Task: estimate the r2SCAN+rVV10 result for Pd₂VSe₆ (space group No. 12).
Answer: density of states at the Fermi level 0.37 per eV per atom

Q: What does r2SCAN+rVV10 give for BeB₂H₆ (space group No. 72)?
A: The E(VB) − E(VB−1) is 0.31 eV.

Q: What does r²SCAN give for PdZnIn (space group No. 63)?
A: The average volume per atom is 17.2 A^3/atom.

Q: What does r²SCAN give for YSc₃Al₄ (space group No. 51)?
A: The real part of the dielectric constant at a wavelength of 633 nm is 0.63 and the imaginary part of the dielectric function at 633 nm is 23.